atokite (Pd₃Sn), at the r2SCAN equilibrium geometry | PBEsol + Boltzmann transport with a constant mean free path (remark: the same calculation in r2SCAN missed its lab check) | apparent carrier conc. n_Hall at 295 K (from magnitude of avg. RH): 0.132 ×10²² cm⁻³ | Hall mobility at 295 K divided by the mean free path in nm: 8.20 cm²/(V s)
Pt₂Te₃ (space group R-3m), at the r2SCAN equilibrium geometry | r2SCAN with spin–orbit coupling + Boltzmann transport with a constant mean free path (remark: the same calculation in r2SCAN missed its lab check; without dispersion, so weakly bound layers or chains may lie too far apart; so anisotropic that a polycrystal's value can lie far from the mean) | apparent carrier conc. n_Hall at 295 K (from magnitude of avg. RH): 0.855 ×10²² cm⁻³ | Hall mobility at 295 K divided by the mean free path in nm: 2.28 cm²/(V s)
SnNb₃S₆ (space group P6₃22), at the r2SCAN equilibrium geometry | PBEsol + Boltzmann transport with a constant mean free path (remark: the same calculation in r2SCAN missed its lab check; so anisotropic that a polycrystal's value can lie far from the mean) | apparent carrier conc. n_Hall at 295 K (from magnitude of avg. RH): 0.596 ×10²² cm⁻³ | Hall mobility at 295 K divided by the mean free path in nm: 2.85 cm²/(V s)
Hf₂Ge (space group I4/mcm), at the r2SCAN equilibrium geometry | LAK + Boltzmann transport with a constant mean free path (remark: the same calculation in r2SCAN missed its lab check; so anisotropic that a polycrystal's value can lie far from the mean) | apparent carrier conc. n_Hall at 295 K (from magnitude of avg. RH): 1.28 ×10²² cm⁻³ | Hall mobility at 295 K divided by the mean free path in nm: 2.49 cm²/(V s)
η-AuSn₄ (space group Ccce), r²SCAN meta-GGA geometry, axes labelled b, a, c from longest to shortest | r2SCAN + Boltzmann transport with a constant mean free path (remark: this method missed its lab check; the bands' parts of the mean Hall coefficient nearly cancel, so unequal scattering could change even its sign) | apparent carrier conc. n_Hall at 295 K (from magnitude of avg. RH): 19.6 ×10²² cm⁻³ | Hall mobility at 295 K divided by the mean free path in nm: 0.222 cm²/(V s)
D024 ZrPd₃ (space group P6₃/mmc), at the r2SCAN equilibrium geometry | r2SCAN + Boltzmann transport with a constant mean free path (remark: this method missed its lab check) | apparent carrier conc. n_Hall at 295 K (from magnitude of avg. RH): 1.33 ×10²² cm⁻³ | Hall mobility at 295 K divided by the mean free path in nm: 1.39 cm²/(V s)
SrPt2As2 (space group P4/nmm), r2SCAN structure | r2SCAN + Boltzmann transport with a constant mean free path (remark: this method missed its lab check; so anisotropic that a polycrystal's value can lie far from the mean) | apparent carrier conc. n_Hall at 295 K (from magnitude of avg. RH): 2.76 ×10²² cm⁻³ | Hall mobility at 295 K divided by the mean free path in nm: 1.42 cm²/(V s)
shandite (Ni₃Pb₂S₂), at the r2SCAN equilibrium geometry | LAK + Boltzmann transport with a constant mean free path (remark: the same calculation in r2SCAN missed its lab check) | apparent carrier conc. n_Hall at 295 K (from magnitude of avg. RH): 1.54 ×10²² cm⁻³ | Hall mobility at 295 K divided by the mean free path in nm: 1.30 cm²/(V s)
YPt₂Si₂ (space group I4/mmm), at the r2SCAN equilibrium geometry | HSE06 + Boltzmann transport with a constant mean free path (remark: the same calculation in r2SCAN missed its lab check) | apparent carrier conc. n_Hall at 295 K (from magnitude of avg. RH): 5.83 ×10²² cm⁻³ | Hall mobility at 295 K divided by the mean free path in nm: 0.949 cm²/(V s)
LiAu3Sn4 (space group P63mc), r2SCAN structure | LAK + Boltzmann transport with a constant mean free path (remark: the same calculation in r2SCAN missed its lab check; so anisotropic that a polycrystal's value can lie far from the mean) | apparent carrier conc. n_Hall at 295 K (from magnitude of avg. RH): 2.28 ×10²² cm⁻³ | Hall mobility at 295 K divided by the mean free path in nm: 1.36 cm²/(V s)
BaPd₂Sb₂ (space group P4/nmm), at the r2SCAN equilibrium geometry | PBEsol + Boltzmann transport with a constant mean free path (remark: the same calculation in r2SCAN missed its lab check; so anisotropic that a polycrystal's value can lie far from the mean) | apparent carrier conc. n_Hall at 295 K (from magnitude of avg. RH): 3.18 ×10²² cm⁻³ | Hall mobility at 295 K divided by the mean free path in nm: 1.11 cm²/(V s)
FeAl₆ (space group Cmcm), r2SCAN-relaxed structure, b < a < c | HSE06 + Boltzmann transport with a constant mean free path (remark: the same calculation in r2SCAN missed its lab check; so anisotropic that a polycrystal's value can lie far from the mean) | apparent carrier conc. n_Hall at 295 K (from magnitude of avg. RH): 2.73 ×10²² cm⁻³ | Hall mobility at 295 K divided by the mean free path in nm: 1.05 cm²/(V s)
SrNbO₃ (space group Pnma), relaxed using the r2SCAN functional, a the shortest axis and b the longest | r2SCAN + Boltzmann transport with a constant mean free path (remark: this method missed its lab check) | apparent carrier conc. n_Hall at 295 K (from magnitude of avg. RH): 2.03 ×10²² cm⁻³ | Hall mobility at 295 K divided by the mean free path in nm: 2.08 cm²/(V s)
LaNiSn2 (space group Cmcm), r2SCAN structure, axes a < c < b | PBEsol + Boltzmann transport with a constant mean free path (remark: the same calculation in r2SCAN missed its lab check) | apparent carrier conc. n_Hall at 295 K (from magnitude of avg. RH): 2.12 ×10²² cm⁻³ | Hall mobility at 295 K divided by the mean free path in nm: 1.63 cm²/(V s)
LaRuGe (space group P4/nmm), at the r2SCAN equilibrium geometry | LAK + Boltzmann transport with a constant mean free path (remark: the same calculation in r2SCAN missed its lab check) | apparent carrier conc. n_Hall at 295 K (from magnitude of avg. RH): 3.53 ×10²² cm⁻³ | Hall mobility at 295 K divided by the mean free path in nm: 1.09 cm²/(V s)
KCu₄S₃ (space group P4/mmm), at the r2SCAN equilibrium geometry | LAK + Boltzmann transport with a constant mean free path (remark: the same calculation in r2SCAN missed its lab check; so anisotropic that a polycrystal's value can lie far from the mean) | apparent carrier conc. n_Hall at 295 K (from magnitude of avg. RH): 0.632 ×10²² cm⁻³ | Hall mobility at 295 K divided by the mean free path in nm: 3.34 cm²/(V s)
potarite (PdHg), at the r2SCAN equilibrium geometry | LAK + Boltzmann transport with a constant mean free path (remark: the same calculation in r2SCAN missed its lab check) | apparent carrier conc. n_Hall at 295 K (from magnitude of avg. RH): 20.4 ×10²² cm⁻³ | Hall mobility at 295 K divided by the mean free path in nm: 0.242 cm²/(V s)
antiperovskite Y₃TlC, at the r2SCAN equilibrium geometry | PBEsol + Boltzmann transport with a constant mean free path (remark: the same calculation in r2SCAN missed its lab check; its Fermi surface is small, so slight doping could change this greatly) | apparent carrier conc. n_Hall at 295 K (from magnitude of avg. RH): 0.0446 ×10²² cm⁻³ | Hall mobility at 295 K divided by the mean free path in nm: 3.83 cm²/(V s)
HfRhGe (space group Pnma), r2SCAN-relaxed structure, b < a < c | LAK + Boltzmann transport with a constant mean free path (remark: the same calculation in r2SCAN missed its lab check) | apparent carrier conc. n_Hall at 295 K (from magnitude of avg. RH): 8.31 ×10²² cm⁻³ | Hall mobility at 295 K divided by the mean free path in nm: 0.452 cm²/(V s)
Bi₂Nb₃S₆ (space group P6₃/mcm), at the r2SCAN equilibrium geometry | PBEsol + Boltzmann transport with a constant mean free path (remark: the same calculation in r2SCAN missed its lab check) | apparent carrier conc. n_Hall at 295 K (from magnitude of avg. RH): 0.430 ×10²² cm⁻³ | Hall mobility at 295 K divided by the mean free path in nm: 4.19 cm²/(V s)
Zr5Ge3 (space group P63/mcm), r2SCAN structure | PBEsol + Boltzmann transport with a constant mean free path (remark: the same calculation in r2SCAN missed its lab check) | apparent carrier conc. n_Hall at 295 K (from magnitude of avg. RH): 4.18 ×10²² cm⁻³ | Hall mobility at 295 K divided by the mean free path in nm: 0.584 cm²/(V s)
BaAl2Ge2 (space group I4/mmm), r2SCAN structure | LAK + Boltzmann transport with a constant mean free path (remark: the same calculation in r2SCAN missed its lab check) | apparent carrier conc. n_Hall at 295 K (from magnitude of avg. RH): 0.454 ×10²² cm⁻³ | Hall mobility at 295 K divided by the mean free path in nm: 2.53 cm²/(V s)
PbNbS₂ (space group P6₃/mmc), at the r2SCAN equilibrium geometry | LAK + Boltzmann transport with a constant mean free path (remark: the same calculation in r2SCAN missed its lab check; so anisotropic that a polycrystal's value can lie far from the mean) | apparent carrier conc. n_Hall at 295 K (from magnitude of avg. RH): 0.641 ×10²² cm⁻³ | Hall mobility at 295 K divided by the mean free path in nm: 4.11 cm²/(V s)
NbNiTe5 (space group Cmcm), r2SCAN structure, axes a < b < c | r2SCAN + Boltzmann transport with a constant mean free path (remark: this method missed its lab check; without dispersion, so weakly bound layers or chains may lie too far apart; so anisotropic that a polycrystal's value can lie far from the mean) | apparent carrier conc. n_Hall at 295 K (from magnitude of avg. RH): 0.687 ×10²² cm⁻³ | Hall mobility at 295 K divided by the mean free path in nm: 2.45 cm²/(V s)